Simulation summary

According to DFT-PBEsol, ordered CdS0.5Se0.5 [#160] ((0001) in-plane biaxial strain of +1.5%, no out-of-plane cell relaxation) has an average electron effective mass of 0.07 m0.
According to PBEsol+SOC, KLaSn2O6 [P4/mmm] has an average electron effective mass of 0.21 m0.
According to LDA (VWN), an isolated sheet of indium monoselenide has an average electron effective mass of 0.30 m0.
According to PBE+D4, K2NaGaP2 [#72] (-3% strain applied along the [010] axis) (remark: doubtful) has an average electron effective mass of 0.18 m0.
At the DFT (LDA) level, Sr2HfPbO6 [Amm2] shows an average electron effective mass of 0.26 m0.
At the r2SCAN+rVV10 level, tetragonal LaOBiS2 (+0.75% strain applied along the [110] axis) shows an average electron effective mass of 0.24 m0.
According to DFT (LDA), arsenic(III) iodide [#148] (P = 2 GPa) has an average electron effective mass of 0.32 m0.
According to PBE+D3, rock-salt barium monoxide [#225] has an average electron effective mass of 0.49 m0. Experiment gives BaO (phase not stated) an electron mass of 0.86 m_e (500 to 700 K, polaron, Hall mobility).
According to DFT (LDA), Li2HfTeO6 [#146] has an average electron effective mass of 0.81 m0.
According to MS2, ordered Mg2Hf0.5Ti0.5S4 [#17] has an average electron effective mass of 1.20 m0.
According to DFT-r2SCAN, defect chalcopyrite mercury gallium selenide [#82] ((110) in-plane biaxial strain of -3%, no out-of-plane cell relaxation) has an average electron effective mass of 0.14 m0.
According to GFN1-xTB (tight binding), MoSSe [#8] has an average electron effective mass of 0.84 m0.
At the r2SCAN+rVV10 level, cubic potassium hexabromotellurate shows an average electron effective mass of 0.42 m0.
At the DFT (LDA) level, CsRbSnF6 [#156] (+1% (10-10) biaxial strain) shows an average electron effective mass of 0.67 m0.
At the DFT-PBEsol level, InScO3 [#155] shows an average electron effective mass of 0.35 m0.
According to DFT-r2SCAN, HfSi5N8 [R-3m] has an average electron effective mass of 0.47 m0.
According to LAK, alpha-sodium molybdate (ε = +1% along [001], all other strain components zero) (remark: doubtful) has an average electron effective mass of 4.80 m0.
At the DFT-PBEsol level, AgMgHBr2 [Pmmm] shows an average electron effective mass of 0.32 m0.
According to DFT-r2SCAN, SrAl2HfO6 [#123] has an average electron effective mass of 0.62 m0.
At the DFT-PBE level, CaMgNH [#109] shows an average electron effective mass of 0.74 m0.
According to DFT-r2SCAN, potassium lutetium sulfide [#166] (P = 1 GPa) has an average electron effective mass of 0.51 m0.
According to DFT-PBE, ordered Ga0.5Al0.5P0.25As0.75 [#8] (+2% strain applied along the [100] axis) has an average electron effective mass of 0.09 m0.
At the DFT-PBEsol level, an isolated sheet of W2MoS6 (strained +1% along both in-plane axes) shows an average electron effective mass of 0.35 m0.
According to DFT-PBE, Sc2GeSiO7 [Cm] has an average electron effective mass of 2.38 m0.